Simulation summary

Task: estimate the r2SCAN+rVV10 result for AgZn$_2$Te$_3$ [Cc].
Answer: plasma frequency 2.64 eV, Fermi velocity v$_F$ (rms) 4.23 ×10⁵ m/s, interconnect figure of merit ρλ 32.6 ×10⁻¹⁶ Ω m², minimum plasma frequency 2.48 eV, ω$_p$,max 2.92 eV and ρ × λ (best axis) 25.7 ×10⁻¹⁶ Ω m²

Task: estimate the r2SCAN result for La$_2$GaSn [Amm2].
Answer: plasma frequency 2.55 eV, Fermi velocity v$_F$ (rms) 4.15 ×10⁵ m/s, interconnect figure of merit ρλ 33.9 ×10⁻¹⁶ Ω m², minimum plasma frequency 1.76 eV, ω$_p$,max 3.55 eV and ρ × λ (best axis) 17.8 ×10⁻¹⁶ Ω m²

Task: estimate the r2SCAN result for Hf$_4$ZnSnC$_2$ [P-6m2].
Answer: plasma frequency 3.79 eV, Fermi velocity v$_F$ (rms) 5.81 ×10⁵ m/s, interconnect figure of merit ρλ 21.1 ×10⁻¹⁶ Ω m², minimum plasma frequency 1.42 eV, ω$_p$,max 4.54 eV and ρ × λ (best axis) 15.2 ×10⁻¹⁶ Ω m²

Q: What does r2SCAN give for Pd2AuBi2 [C2/m]?
A: The plasma frequency is 4.65 eV, the Fermi velocity v$_F$ (rms) is 6.31 ×10⁵ m/s, the interconnect figure of merit ρλ is 15.2 ×10⁻¹⁶ Ω m², the minimum plasma frequency is 4.47 eV, the ω$_p$,max is 4.98 eV and the ρ × λ (best axis) is 13.1 ×10⁻¹⁶ Ω m².

Task: estimate the r2SCAN result for ScZrCSe [P6$_3$mc].
Answer: plasma frequency 3.57 eV, Fermi velocity v$_F$ (rms) 4.22 ×10⁵ m/s, interconnect figure of merit ρλ 16.8 ×10⁻¹⁶ Ω m², minimum plasma frequency 1.22 eV, ω$_p$,max 4.29 eV and ρ × λ (best axis) 11.7 ×10⁻¹⁶ Ω m²

Q: What does r2SCAN give for NbIrZn [P-62m]?
A: The plasma frequency is 3.68 eV, the Fermi velocity v$_F$ (rms) is 3.21 ×10⁵ m/s, the interconnect figure of merit ρλ is 13.0 ×10⁻¹⁶ Ω m², the minimum plasma frequency is 3.18 eV, the ω$_p$,max is 4.51 eV and the ρ × λ (best axis) is 8.41 ×10⁻¹⁶ Ω m².

Q: What does r2SCAN+U give for PuTa$_4$O$_{11}$ [P6$_3$22]?
A: The plasma frequency is 0.81 eV, the Fermi velocity v$_F$ (rms) is 1.14 ×10⁵ m/s, the interconnect figure of merit ρλ is 96.9 ×10⁻¹⁶ Ω m², the minimum plasma frequency is 0.51 eV, the ω$_p$,max is 1.21 eV and the ρ × λ (best axis) is 48.5 ×10⁻¹⁶ Ω m².

Q: What does r2SCAN give for BaInGa2Sn [Imm2]?
A: The plasma frequency is 4.48 eV, the Fermi velocity v$_F$ (rms) is 9.50 ×10⁵ m/s, the interconnect figure of merit ρλ is 25.4 ×10⁻¹⁶ Ω m², the minimum plasma frequency is 1.82 eV, the ω$_p$,max is 5.38 eV and the ρ × λ (best axis) is 17.9 ×10⁻¹⁶ Ω m².